Ga$_{0.125}$Al$_{0.875}$As/Al$_{0.9375}$In$_{0.0625}$As heterojunction on GaP$_{0.625}$Sb$_{0.375}$(001) by HSE06+SOC → electron barrier from the first layer into the second -0.0148 eV, hole barrier from the first layer into the second 0.0402 eV, theoretical first layer's gap 1.95 eV, theoretical second layer's gap 1.97 eV